Relaxed structures from a DFT study of Ca on Ga's site next to a vacancy of Ga in GaN (P63mc)

They can include metastable forms and reference structures, such as a clean host or a free molecule. Learned potentials proposed many of the starting structures, and made any amorphous part.

A periodic cell (CaGa76N78, charge -2, net moment 2 μB), relaxed in HSE06:
155
Lattice="11.1438 -2.7574 5.1846 -1.592 -8.2721 10.3692 6.3679 -5.5148 -10.3692" pbc="T T T"
N 7.957 -6.463 -8.404
Ga 6.353 -7.351 -7.785
N 9.53 -7.363 -5.817
N 12.657 -7.359 -5.822
N 6.359 -7.345 -5.83
N 4.766 -4.601 -5.825
Ga 6.374 -9.184 -5.196
Ga 4.769 -6.428 -5.187
Ga 7.948 -6.432 -5.188
Ga 11.109 -6.434 -5.177
N 6.385 -9.162 -3.257
N 9.556 -9.182 -3.222
N 12.73 -9.19 -3.233
N 15.907 -9.198 -3.237
N 4.78 -6.44 -3.231
N 7.966 -6.428 -3.233
N 11.139 -6.428 -3.226
N 3.209 -3.708 -3.23
N 6.379 -3.686 -3.248
Ga 7.936 -10.07 -2.565
Ga 11.144 -10.112 -2.591
Ga 14.325 -10.108 -2.598
Ga 4.743 -10.036 -2.629
Ga 6.372 -7.343 -2.587
Ga 9.554 -7.341 -2.584
Ga 12.736 -7.348 -2.591
Ga 15.936 -7.342 -2.615
Ga 4.79 -4.603 -2.598
Ga 7.969 -4.59 -2.599
N 4.776 -9.795 -0.734
N 7.971 -10.105 -0.624
N 11.153 -10.104 -0.636
N 14.323 -10.099 -0.648
N 3.147 -7.285 -0.633
N 6.412 -7.299 -0.638
N 9.566 -7.341 -0.633
N 12.735 -7.341 -0.638
N 4.804 -4.616 -0.641
N 7.976 -4.58 -0.648
N 11.154 -4.587 -0.649
N 3.247 -1.922 -0.641
N 6.713 -13.058 -0.519
Ca 4.822 -11.978 -0.356
Ga 8.105 -11.947 0.02
Ga 11.206 -11.943 0.01
Ga 14.343 -11.939 -0.004
Ga 9.563 -9.175 0.005
Ga 12.74 -9.174 0.003
Ga 3.176 -9.138 -0.014
Ga 6.372 -9.138 -0.002
Ga 4.785 -6.445 -0.008
Ga 7.983 -6.404 0.007
Ga 11.154 -6.409 0.017
Ga 14.332 -6.424 0.006
Ga 3.209 -3.723 -0.003
Ga 6.381 -3.68 0
Ga 1.655 -1.039 0.001
N 14.275 -11.875 1.926
N 3.18 -9.187 1.946
N 9.542 -3.696 1.929
N 9.527 -14.707 1.954
N 4.785 -11.958 2.017
N 7.983 -11.941 1.972
N 11.142 -11.937 1.96
N 6.371 -9.187 1.956
N 9.547 -9.188 1.957
N 12.718 -9.163 1.953
N 1.579 -6.435 1.965
N 4.775 -6.442 1.952
N 7.955 -6.436 1.958
N 11.124 -6.434 1.964
N 3.188 -3.693 1.956
N 6.363 -3.682 1.957
Ga 6.359 -12.868 2.57
Ga 9.561 -12.872 2.601
Ga 12.743 -12.866 2.583
Ga 4.774 -10.138 2.571
Ga 7.956 -10.106 2.593
Ga 11.143 -10.1 2.593
Ga 14.309 -10.076 2.6
Ga 3.181 -7.361 2.584
Ga 6.367 -7.358 2.594
Ga 9.551 -7.347 2.594
Ga 12.73 -7.323 2.588
Ga 1.588 -4.594 2.587
Ga 4.778 -4.607 2.595
Ga 7.967 -4.594 2.598
Ga 11.179 -4.543 2.585
Ga 3.176 -1.851 2.598
Ga 6.343 -1.839 2.597
N 14.051 -15.776 4.444
N 6.383 -12.875 4.547
N 12.734 -12.865 4.542
N 1.599 -10.107 4.534
N 4.775 -10.107 4.547
N 7.957 -10.111 4.549
N 11.134 -10.108 4.547
N 3.182 -7.359 4.536
N 6.355 -7.373 4.549
N 7.917 -4.656 4.548
N 1.593 -4.594 4.535
N 4.763 -4.607 4.55
N 9.552 -12.867 4.554
N 9.544 -7.364 4.55
N 12.723 -7.338 4.55
N 11.135 -4.594 4.555
Ga 12.682 -14.727 5.17
Ga 4.775 -11.955 5.152
Ga 7.959 -11.949 5.185
Ga 11.149 -11.948 5.185
Ga 3.182 -9.199 5.18
Ga 6.359 -9.205 5.187
Ga 9.546 -9.196 5.191
Ga 12.71 -9.167 5.193
Ga 7.945 -6.463 5.19
Ga 1.575 -6.446 5.151
Ga 4.769 -6.444 5.182
Ga 11.128 -6.426 5.181
Ga 3.176 -3.684 5.19
Ga 6.359 -3.681 5.177
Ga 9.503 -3.703 5.169
N 12.723 -14.705 7.132
N 7.969 -11.942 7.138
N 11.145 -11.941 7.137
N 3.2 -9.208 7.137
N 6.377 -9.198 7.142
N 9.553 -9.192 7.14
N 4.797 -6.436 7.135
N 7.967 -6.441 7.142
N 11.138 -6.438 7.138
N 1.827 -6.311 7.064
Ga 9.56 -12.861 7.784
Ga 12.738 -12.869 7.773
Ga 1.576 -10.112 7.77
Ga 4.783 -10.128 7.77
Ga 7.972 -10.108 7.798
Ga 11.132 -10.112 7.807
Ga 3.232 -7.401 7.8
Ga 6.384 -7.361 7.776
Ga 9.556 -7.362 7.796
N 4.789 -10.122 9.721
N 7.975 -10.102 9.74
N 3.294 -7.369 9.733
N 6.401 -7.352 9.719
N 9.564 -7.351 9.739
N 11.129 -10.104 9.756
Ga 7.978 -11.942 10.364
Ga 11.154 -11.941 10.442
Ga 3.195 -9.21 10.369
Ga 6.374 -9.192 10.362
Ga 9.556 -9.185 10.506
N 11.171 -12.072 12.307
N 6.288 -9.174 12.293
N 9.394 -9.08 12.388
Ga 7.899 -10.113 12.919

A periodic cell (CaGa76N78, charge -1, net moment 1 μB), relaxed in HSE06:
155
Lattice="11.1438 -2.7574 5.1846 -1.592 -8.2721 10.3692 6.3679 -5.5148 -10.3692" pbc="T T T"
N 7.954 -6.432 -8.414
Ga 6.366 -7.359 -7.778
N 6.363 -7.363 -5.822
N 9.548 -7.35 -5.823
N 4.789 -4.59 -5.811
N 12.705 -7.346 -5.734
Ga 6.405 -9.202 -5.181
Ga 9.559 -9.189 -5.178
Ga 4.801 -6.406 -5.175
Ga 7.962 -6.438 -5.185
Ga 11.13 -6.428 -5.153
N 6.346 -9.185 -3.231
N 9.548 -9.2 -3.22
N 12.735 -9.212 -3.218
N 15.912 -9.204 -3.208
N 7.956 -6.45 -3.246
N 4.777 -6.418 -3.234
N 11.137 -6.442 -3.208
N 3.186 -3.665 -3.239
N 6.392 -3.621 -3.165
Ga 4.778 -10.145 -2.569
Ga 7.944 -10.1 -2.59
Ga 11.145 -10.133 -2.604
Ga 14.317 -10.132 -2.603
Ga 9.55 -7.358 -2.575
Ga 12.737 -7.365 -2.599
Ga 15.912 -7.353 -2.591
Ga 6.366 -7.34 -2.583
Ga 4.777 -4.57 -2.551
Ga 8.019 -4.613 -2.583
N 9.361 -12.743 -0.654
N 8.151 -4.685 -0.696
N 4.753 -4.555 -0.651
N 6.31 -12.864 -0.643
N 11.168 -10.186 -0.641
N 4.766 -10.105 -0.628
N 7.922 -10.065 -0.638
N 14.327 -10.141 -0.633
N 9.583 -7.405 -0.63
N 12.759 -7.4 -0.638
N 3.2 -7.336 -0.626
N 6.368 -7.324 -0.638
N 11.239 -4.657 -0.636
N 3.233 -1.809 -0.642
Ca 6.632 -3.163 -0.067
Ga 4.73 -11.954 0
Ga 11.008 -12.008 0.012
Ga 7.832 -11.88 0.013
Ga 9.559 -9.221 -0.007
Ga 12.727 -9.22 0.013
Ga 6.341 -9.145 0.001
Ga 11.166 -6.466 0
Ga 7.992 -6.423 -0.006
Ga 14.326 -6.436 -0.001
Ga 4.799 -6.348 -0.006
Ga 3.209 -3.673 0
Ga 1.595 -0.912 -0.004
Ga 14.604 -11.842 0.125
N 9.545 -14.697 1.948
N 11.133 -11.956 1.941
N 9.565 -9.2 1.943
N 1.591 -6.429 1.949
N 4.765 -11.949 1.957
N 7.933 -11.945 1.96
N 14.321 -11.945 1.971
N 3.184 -9.183 1.953
N 6.362 -9.181 1.954
N 12.741 -9.194 1.96
N 4.776 -6.415 1.951
N 7.971 -6.437 1.955
N 11.153 -6.445 1.959
N 3.178 -3.668 1.958
N 9.568 -3.697 1.959
N 6.378 -3.653 2.129
Ga 6.349 -12.866 2.602
Ga 9.538 -12.865 2.601
Ga 12.71 -12.942 2.57
Ga 4.77 -10.109 2.578
Ga 7.966 -10.104 2.568
Ga 11.15 -10.121 2.59
Ga 14.331 -10.084 2.625
Ga 9.553 -7.354 2.588
Ga 3.19 -7.337 2.573
Ga 6.369 -7.327 2.57
Ga 12.744 -7.346 2.6
Ga 1.596 -4.593 2.581
Ga 4.8 -4.57 2.594
Ga 7.961 -4.588 2.609
Ga 11.146 -4.597 2.591
Ga 3.186 -1.837 2.589
Ga 6.387 -1.818 2.676
N 9.557 -12.871 4.541
N 1.613 -10.121 4.534
N 4.779 -10.111 4.532
N 7.991 -10.121 4.501
N 11.156 -10.109 4.537
N 3.182 -7.344 4.526
N 6.366 -7.343 4.525
N 1.601 -4.592 4.539
N 14.317 -15.643 4.564
N 6.357 -12.867 4.555
N 12.737 -12.845 4.555
N 9.547 -7.356 4.551
N 12.731 -7.338 4.551
N 4.762 -4.6 4.568
N 7.977 -4.616 4.592
N 11.158 -4.601 4.555
Ga 3.181 -9.177 5.144
Ga 6.405 -9.198 5.089
Ga 12.732 -14.7 5.165
Ga 4.786 -11.933 5.212
Ga 7.969 -11.949 5.169
Ga 11.15 -11.946 5.186
Ga 14.318 -11.931 5.184
Ga 9.564 -9.198 5.176
Ga 12.743 -9.18 5.182
Ga 1.586 -6.433 5.175
Ga 4.766 -6.433 5.164
Ga 7.953 -6.447 5.195
Ga 11.14 -6.436 5.184
Ga 6.367 -3.685 5.176
Ga 9.558 -3.678 5.193
N 6.451 -9.226 6.994
N 12.736 -14.709 7.144
N 7.989 -11.971 7.09
N 11.148 -11.948 7.136
N 3.169 -9.156 7.097
N 9.571 -9.195 7.116
N 1.558 -6.413 7.125
N 4.755 -6.449 7.117
N 11.13 -6.438 7.144
N 7.92 -6.474 7.192
Ga 4.832 -9.985 7.622
Ga 6.321 -7.459 7.694
Ga 9.562 -12.871 7.792
Ga 12.735 -12.87 7.766
Ga 1.605 -10.102 7.766
Ga 7.99 -10.148 7.802
Ga 11.145 -10.113 7.785
Ga -0.029 -7.352 7.767
Ga 9.547 -7.381 7.765
Ga 3.138 -7.322 7.767
N 4.939 -9.153 9.479
N 5.608 -7.979 9.478
N 8.055 -10.228 9.667
N 11.166 -10.109 9.734
N 9.565 -7.385 9.726
Ga 8.052 -11.976 10.347
Ga 11.172 -11.949 10.365
Ga 9.484 -9.263 10.363
Ga 3.121 -9.007 10.386
N 11.154 -11.948 12.327
N 9.532 -9.198 12.322
N 6.333 -9.215 12.453
Ga 7.899 -10.11 12.924

A periodic cell (CaGa76N78, charge +1, net moment 1 μB), relaxed in HSE06:
155
Lattice="11.1438 -2.7574 5.1846 -1.592 -8.2721 10.3692 6.3679 -5.5148 -10.3692" pbc="T T T"
N 7.96 -6.434 -8.414
Ga 6.367 -7.355 -7.782
N 6.364 -7.356 -5.825
N 9.551 -7.355 -5.818
N 12.718 -7.343 -5.76
N 4.781 -4.585 -5.818
Ga 6.423 -9.183 -5.179
Ga 9.56 -9.191 -5.175
Ga 4.805 -6.395 -5.181
Ga 7.966 -6.44 -5.185
Ga 11.138 -6.436 -5.161
N 6.349 -9.184 -3.233
N 9.549 -9.204 -3.219
N 12.734 -9.209 -3.224
N 15.916 -9.199 -3.216
N 7.958 -6.451 -3.244
N 4.773 -6.43 -3.242
N 11.139 -6.443 -3.214
N 3.18 -3.665 -3.243
N 6.386 -3.655 -3.178
Ga 4.784 -10.131 -2.554
Ga 7.944 -10.095 -2.587
Ga 11.148 -10.121 -2.603
Ga 14.322 -10.116 -2.611
Ga 9.551 -7.36 -2.58
Ga 12.737 -7.363 -2.601
Ga 15.912 -7.352 -2.597
Ga 6.364 -7.341 -2.582
Ga 4.751 -4.594 -2.565
Ga 8.017 -4.625 -2.587
N 8.108 -4.658 -0.689
N 4.703 -4.595 -0.667
N 6.315 -12.866 -0.638
N 11.165 -10.168 -0.641
N 4.768 -10.105 -0.621
N 7.926 -10.063 -0.637
N 14.327 -10.12 -0.643
N 3.189 -7.351 -0.624
N 9.573 -7.383 -0.634
N 12.749 -7.384 -0.641
N 6.362 -7.326 -0.637
N 11.214 -4.623 -0.641
N 3.226 -1.822 -0.639
Ca 6.476 -3.248 -0.097
Ga 4.732 -11.952 0.004
Ga 7.828 -11.872 0.016
Ga 9.549 -9.197 -0.005
Ga 12.728 -9.203 0.016
Ga 6.342 -9.145 0.008
Ga 11.159 -6.458 -0.002
Ga 4.781 -6.376 -0.001
Ga 7.974 -6.422 -0.005
Ga 14.321 -6.434 -0.004
Ga 9.61 -3.769 0.026
Ga 3.18 -3.691 0.005
Ga 1.578 -0.914 0.003
Ga 10.957 -11.943 0.053
Ga 14.646 -11.784 0.143
N 9.568 -9.196 1.942
N 9.546 -14.697 1.965
N 4.767 -11.95 1.959
N 11.136 -11.958 1.951
N 7.941 -11.947 1.959
N 14.325 -11.944 1.971
N 3.182 -9.187 1.956
N 6.364 -9.182 1.964
N 12.741 -9.191 1.958
N 1.593 -6.429 1.951
N 4.772 -6.419 1.956
N 7.968 -6.431 1.953
N 11.149 -6.436 1.952
N 3.178 -3.671 1.959
N 9.567 -3.689 1.963
N 6.37 -3.656 2.109
Ga 6.353 -12.869 2.597
Ga 9.537 -12.861 2.62
Ga 12.721 -12.949 2.561
Ga 4.768 -10.111 2.575
Ga 7.971 -10.104 2.564
Ga 11.154 -10.111 2.596
Ga 14.324 -10.083 2.632
Ga 3.189 -7.342 2.573
Ga 6.368 -7.325 2.568
Ga 9.553 -7.349 2.581
Ga 12.736 -7.345 2.597
Ga 1.597 -4.593 2.582
Ga 4.793 -4.575 2.599
Ga 7.95 -4.586 2.606
Ga 11.149 -4.598 2.598
Ga 3.179 -1.848 2.603
Ga 6.406 -1.823 2.654
N 9.559 -12.874 4.549
N 12.737 -12.861 4.537
N 1.604 -10.114 4.541
N 4.776 -10.114 4.545
N 7.997 -10.125 4.504
N 11.157 -10.114 4.539
N 9.548 -7.355 4.544
N 3.176 -7.347 4.536
N 6.367 -7.339 4.534
N 12.716 -7.343 4.548
N 1.6 -4.594 4.54
N 14.315 -15.636 4.555
N 6.364 -12.871 4.551
N 4.763 -4.603 4.572
N 7.976 -4.607 4.581
N 11.152 -4.599 4.553
Ga 6.41 -9.199 5.049
Ga 3.175 -9.178 5.142
Ga 12.731 -14.702 5.178
Ga 4.784 -11.954 5.184
Ga 7.971 -11.957 5.159
Ga 11.156 -11.952 5.18
Ga 14.313 -11.941 5.185
Ga 9.573 -9.193 5.159
Ga 12.742 -9.183 5.183
Ga 1.589 -6.427 5.174
Ga 4.762 -6.431 5.159
Ga 7.966 -6.435 5.17
Ga 11.137 -6.434 5.183
Ga 6.368 -3.68 5.17
Ga 9.556 -3.673 5.189
N 6.453 -9.227 6.984
N 12.735 -14.708 7.146
N 7.989 -11.968 7.097
N 11.151 -11.95 7.134
N 3.184 -9.164 7.125
N 9.576 -9.191 7.115
N 4.76 -6.458 7.141
N 1.555 -6.414 7.124
N 11.136 -6.435 7.142
N 7.943 -6.462 7.174
Ga 4.836 -10.044 7.502
Ga 6.356 -7.432 7.588
Ga 7.998 -10.14 7.689
Ga 9.571 -12.879 7.777
Ga 12.737 -12.871 7.769
Ga 1.599 -10.112 7.77
Ga 11.158 -10.117 7.77
Ga -0.023 -7.355 7.782
Ga 9.562 -7.368 7.758
Ga 3.124 -7.317 7.759
N 4.951 -9.094 9.443
N 5.553 -8.023 9.433
N 8.171 -10.251 9.626
N 11.15 -10.11 9.728
N 9.562 -7.368 9.723
N 3.006 -7.239 9.718
Ga 11.17 -11.95 10.374
Ga 9.576 -9.191 10.408
Ga 3.028 -8.99 10.445
N 11.157 -11.946 12.33
N 9.537 -9.19 12.333
N 6.349 -9.22 12.354
Ga 7.903 -10.105 12.938

A periodic cell (CaGa76N78, charge +2, net moment 2 μB), relaxed in HSE06:
155
Lattice="11.1438 -2.7574 5.1846 -1.592 -8.2721 10.3692 6.3679 -5.5148 -10.3692" pbc="T T T"
N 7.958 -6.429 -8.42
Ga 6.367 -7.353 -7.786
N 6.366 -7.354 -5.831
N 9.554 -7.353 -5.823
N 12.72 -7.341 -5.76
N 4.782 -4.581 -5.819
Ga 6.429 -9.179 -5.184
Ga 9.563 -9.191 -5.18
Ga 4.81 -6.392 -5.188
Ga 7.966 -6.438 -5.189
Ga 11.128 -6.428 -5.155
N 4.776 -6.434 -3.251
N 6.351 -9.184 -3.238
N 9.553 -9.203 -3.225
N 12.735 -9.205 -3.225
N 15.916 -9.194 -3.221
N 7.96 -6.453 -3.249
N 11.142 -6.441 -3.216
N 3.176 -3.663 -3.248
N 6.385 -3.657 -3.171
Ga 4.794 -10.124 -2.554
Ga 7.95 -10.093 -2.591
Ga 11.149 -10.119 -2.604
Ga 14.323 -10.113 -2.613
Ga 9.552 -7.361 -2.584
Ga 12.736 -7.362 -2.596
Ga 15.915 -7.35 -2.593
Ga 6.368 -7.34 -2.586
Ga 4.742 -4.6 -2.58
Ga 8.021 -4.629 -2.595
N 8.107 -4.663 -0.695
N 4.672 -4.621 -0.683
N 6.317 -12.864 -0.643
N 11.166 -10.164 -0.643
N 4.768 -10.105 -0.625
N 7.928 -10.065 -0.641
N 14.328 -10.111 -0.648
N 3.182 -7.359 -0.63
N 9.573 -7.382 -0.639
N 12.748 -7.38 -0.643
N 6.362 -7.329 -0.642
N 11.215 -4.619 -0.643
N 3.228 -1.825 -0.641
Ca 6.425 -3.303 -0.161
Ga 4.744 -11.944 0.01
Ga 7.833 -11.872 0.013
Ga 10.957 -11.933 0.047
Ga 3.181 -9.179 0.012
Ga 9.548 -9.193 -0.009
Ga 12.729 -9.198 0.013
Ga 6.347 -9.146 0.006
Ga 11.157 -6.457 -0.007
Ga 4.775 -6.391 -0.006
Ga 7.974 -6.427 -0.011
Ga 14.321 -6.431 -0.006
Ga 9.607 -3.774 0.012
Ga 3.168 -3.696 0
Ga 1.577 -0.914 -0.002
Ga 14.653 -11.772 0.129
N 11.132 -11.949 1.949
N 9.562 -9.19 1.938
N 1.596 -6.428 1.948
N 7.965 -6.425 1.948
N 11.146 -6.435 1.946
N 9.545 -14.69 1.964
N 4.767 -11.948 1.957
N 7.942 -11.945 1.956
N 14.33 -11.941 1.961
N 3.183 -9.187 1.959
N 6.364 -9.181 1.961
N 12.74 -9.19 1.955
N 4.773 -6.421 1.95
N 3.179 -3.669 1.953
N 9.565 -3.686 1.955
N 6.369 -3.65 2.074
Ga 6.353 -12.867 2.596
Ga 9.529 -12.852 2.624
Ga 12.723 -12.82 2.611
Ga 4.77 -10.109 2.58
Ga 7.969 -10.101 2.563
Ga 11.145 -10.089 2.595
Ga 14.33 -10.067 2.628
Ga 3.19 -7.34 2.575
Ga 6.368 -7.326 2.567
Ga 9.549 -7.344 2.578
Ga 12.733 -7.342 2.594
Ga 1.596 -4.592 2.579
Ga 4.788 -4.582 2.589
Ga 7.945 -4.586 2.599
Ga 11.157 -4.607 2.593
Ga 3.164 -1.849 2.6
Ga 6.312 -1.866 2.681
N 6.364 -12.87 4.55
N 9.56 -12.872 4.549
N 12.736 -12.859 4.55
N 1.607 -10.111 4.542
N 4.779 -10.113 4.548
N 7.997 -10.123 4.503
N 11.156 -10.113 4.536
N 9.546 -7.352 4.54
N 3.18 -7.346 4.536
N 6.368 -7.337 4.532
N 12.708 -7.344 4.542
N 1.604 -4.592 4.535
N 11.15 -4.596 4.546
N 14.313 -15.629 4.555
N 4.769 -4.6 4.562
N 7.973 -4.601 4.571
Ga 6.412 -9.196 5.05
Ga 3.178 -9.176 5.143
Ga 12.729 -14.7 5.2
Ga 4.785 -11.953 5.185
Ga 7.968 -11.953 5.158
Ga 11.143 -11.941 5.191
Ga 9.571 -9.188 5.157
Ga 12.74 -9.182 5.18
Ga 1.596 -6.424 5.171
Ga 4.766 -6.43 5.158
Ga 7.965 -6.434 5.166
Ga 11.133 -6.434 5.18
Ga 6.368 -3.688 5.18
Ga 9.554 -3.682 5.192
N 6.456 -9.224 6.989
N 12.736 -14.706 7.148
N 7.991 -11.968 7.095
N 11.153 -11.948 7.136
N 3.19 -9.164 7.131
N 9.58 -9.188 7.113
N 4.767 -6.458 7.144
N 1.563 -6.412 7.121
N 11.138 -6.432 7.137
N 7.946 -6.457 7.171
Ga 4.841 -10.045 7.495
Ga 6.362 -7.429 7.589
Ga 8.004 -10.139 7.682
Ga 9.572 -12.877 7.776
Ga 12.739 -12.867 7.774
Ga 1.602 -10.113 7.767
Ga 11.162 -10.112 7.766
Ga -0.004 -7.355 7.778
Ga 9.564 -7.364 7.752
Ga 3.132 -7.317 7.757
N 4.979 -9.11 9.476
N 5.577 -8.034 9.462
N 8.175 -10.247 9.625
N 11.155 -10.109 9.724
N 9.565 -7.365 9.72
N 3.015 -7.244 9.717
Ga 11.172 -11.949 10.372
Ga 9.592 -9.184 10.395
Ga 3.023 -8.994 10.44
N 11.158 -11.944 12.329
N 9.545 -9.185 12.325
N 6.359 -9.191 12.587
Ga 8.001 -10.15 12.975

A periodic cell (CaGa76N78, charge +1, net moment 1 μB), relaxed in HSE06:
155
Lattice="11.1438 -2.7574 5.1846 -1.592 -8.2721 10.3692 6.3679 -5.5148 -10.3692" pbc="T T T"
N 7.958 -6.431 -8.42
Ga 6.367 -7.359 -7.784
N 6.368 -7.361 -5.83
N 9.556 -7.354 -5.824
N 12.72 -7.341 -5.76
N 4.786 -4.586 -5.818
Ga 6.421 -9.198 -5.186
Ga 4.811 -6.398 -5.185
Ga 7.967 -6.442 -5.189
Ga 11.13 -6.426 -5.153
N 7.963 -6.458 -3.252
N 6.352 -9.186 -3.237
N 9.555 -9.205 -3.225
N 12.738 -9.207 -3.225
N 15.917 -9.198 -3.221
N 4.78 -6.43 -3.246
N 11.144 -6.443 -3.215
N 3.183 -3.667 -3.244
N 6.392 -3.654 -3.172
Ga 4.795 -10.139 -2.566
Ga 7.949 -10.096 -2.594
Ga 11.151 -10.124 -2.605
Ga 14.325 -10.119 -2.611
Ga 9.555 -7.362 -2.582
Ga 12.737 -7.362 -2.593
Ga 15.917 -7.353 -2.593
Ga 6.372 -7.343 -2.586
Ga 4.757 -4.592 -2.57
Ga 8.033 -4.631 -2.59
N 8.136 -4.683 -0.698
N 4.709 -4.596 -0.672
N 6.313 -12.866 -0.647
N 11.169 -10.169 -0.643
N 4.768 -10.106 -0.629
N 7.928 -10.066 -0.642
N 14.33 -10.12 -0.644
N 3.191 -7.351 -0.628
N 9.582 -7.394 -0.639
N 12.754 -7.388 -0.64
N 6.368 -7.329 -0.641
N 11.222 -4.635 -0.637
N 3.225 -1.823 -0.642
Ca 6.52 -3.267 -0.158
Ga 4.74 -11.947 0.004
Ga 7.826 -11.873 0.01
Ga 10.953 -11.938 0.046
Ga 3.184 -9.176 0.009
Ga 9.551 -9.199 -0.009
Ga 12.732 -9.204 0.015
Ga 6.346 -9.146 0.003
Ga 11.159 -6.452 -0.005
Ga 4.789 -6.376 -0.007
Ga 7.989 -6.427 -0.011
Ga 14.324 -6.433 -0.005
Ga 3.187 -3.693 -0.001
Ga 1.576 -0.915 -0.005
Ga 14.656 -11.793 0.122
N 11.132 -11.951 1.95
N 9.564 -9.196 1.938
N 9.545 -14.69 1.962
N 4.768 -11.95 1.955
N 7.94 -11.947 1.954
N 14.331 -11.941 1.96
N 3.185 -9.187 1.957
N 6.364 -9.184 1.957
N 12.742 -9.194 1.958
N 1.594 -6.431 1.95
N 4.776 -6.421 1.95
N 7.969 -6.433 1.951
N 11.15 -6.445 1.952
N 3.182 -3.67 1.954
N 9.57 -3.695 1.953
N 6.375 -3.651 2.075
Ga 6.354 -12.868 2.599
Ga 9.528 -12.853 2.626
Ga 12.726 -12.827 2.606
Ga 4.772 -10.111 2.58
Ga 7.969 -10.103 2.564
Ga 11.146 -10.092 2.601
Ga 14.335 -10.07 2.627
Ga 3.19 -7.34 2.576
Ga 6.371 -7.329 2.568
Ga 9.552 -7.35 2.584
Ga 12.739 -7.344 2.596
Ga 1.597 -4.596 2.579
Ga 4.795 -4.581 2.585
Ga 7.958 -4.588 2.591
Ga 11.153 -4.608 2.584
Ga 3.166 -1.849 2.599
Ga 6.317 -1.866 2.679
N 12.738 -12.856 4.549
N 1.612 -10.115 4.542
N 4.782 -10.115 4.545
N 7.999 -10.126 4.497
N 11.155 -10.112 4.541
N 9.549 -7.359 4.545
N 3.181 -7.345 4.536
N 6.37 -7.341 4.53
N 12.72 -7.344 4.546
N 1.608 -4.594 4.535
N 11.151 -4.601 4.546
N 14.311 -15.633 4.552
N 6.368 -12.871 4.551
N 9.559 -12.87 4.55
N 4.772 -4.601 4.561
N 7.974 -4.606 4.571
Ga 3.18 -9.177 5.142
Ga 6.418 -9.201 5.063
Ga 12.733 -14.701 5.196
Ga 4.789 -11.953 5.189
Ga 7.969 -11.945 5.178
Ga 11.144 -11.941 5.196
Ga 9.562 -9.197 5.182
Ga 12.742 -9.183 5.185
Ga 1.58 -6.431 5.168
Ga 4.768 -6.433 5.158
Ga 7.967 -6.438 5.169
Ga 11.138 -6.438 5.181
Ga 3.196 -3.679 5.188
Ga 6.372 -3.69 5.178
Ga 9.556 -3.683 5.187
N 6.462 -9.229 6.986
N 12.737 -14.707 7.147
N 7.993 -11.962 7.103
N 11.154 -11.95 7.137
N 3.188 -9.164 7.127
N 9.567 -9.197 7.127
N 4.768 -6.458 7.141
N 1.563 -6.413 7.121
N 11.138 -6.436 7.138
N 7.945 -6.46 7.172
Ga 4.849 -10.038 7.499
Ga 6.363 -7.443 7.592
Ga 9.567 -12.873 7.79
Ga 12.738 -12.866 7.776
Ga 1.602 -10.112 7.764
Ga 7.995 -10.146 7.818
Ga 11.149 -10.113 7.783
Ga -0.013 -7.354 7.765
Ga 9.563 -7.377 7.76
Ga 3.13 -7.317 7.753
N 5.55 -8.02 9.445
N 4.949 -9.091 9.454
N 7.987 -10.176 9.709
N 11.153 -10.107 9.732
N 9.571 -7.379 9.723
N 3.004 -7.239 9.717
Ga 8.029 -11.962 10.342
Ga 11.166 -11.947 10.365
Ga 9.488 -9.252 10.357
Ga 3.026 -8.995 10.434
N 11.159 -11.948 12.328
N 9.544 -9.192 12.319
N 6.357 -9.192 12.587
Ga 7.995 -10.153 12.952
